compound & system & theory & remark & ΔE$_B$(O 1s, initial state) with respect to the pristine-film O average [eV] & ΔE$_B$(O 1s, initial state) with respect to the same site in the defect-free cell [eV] \\
\hline
am-InGaZnO$_4$ & O atom (bonded to 2 In, 1 Ga and 1 Zn; 3.35 Å from the defect) at an O vacancy (charge 0; the missing O was bonded to 3 In and 1 Ga; nearest metals In at 1.5 Å, In at 2.1 Å, Ga at 2.5 Å, In at 2.8 Å and Ga at 3.5 Å) & r2SCAN & not checked against measurements; a learned potential made the glass; with the core hole its sign may differ & 0.65 & -0.10 \\